Calculated properties

crystal & space group & case & theory & remark & result \\
\hline
ordered Sn0.625Ge0.375O & #44 & (001) biaxial strain, ε = +1.5% & HSE06@PBE & - & calculated band gap 1.04 eV \\
InAl2PAs2 & #44 & (010) biaxial strain, ε = +2.4% & RPBE+D3 & - & calculated band gap 1.07 eV \\
SiIn & #119 & - & rSCAN & - & volume 21.2 Å³ per atom \\
MoSTe & - & two-dimensional (2D) nanosheet, ε_biax = -2% in plane & HSE06@PBE & doubtful & ionization energy 4.70 eV \\
Sr2TiNbO6 & I4/m & -1.5% biaxial strain in the (001) plane & r2SCAN+rVV10 & - & density of states within about 0.2 eV of the Fermi level 0.215 states/eV per atom \\
tetragonal strontium magnesium tungstate & - & (001) biaxial strain, ε = -2.4% & PBE & - & lowest optical phonon at the zone centre (negative if imaginary) 81.60 cm⁻¹; mean electronic relative permittivity 4.362; long-wavelength refractive index (mean over directions) 2.089; birefringence (extraordinary less ordinary index) 0.022 \\
Lu2MnGeTe5 & #156 & - & rev-vdW-DF2 & - & formation energy -0.71 eV per atom \\
In2PCl & #166 & - & PET-OMAD-S (machine-learned potential) & - & lowest optical phonon at the zone centre (negative if imaginary) -36.43 cm⁻¹ \\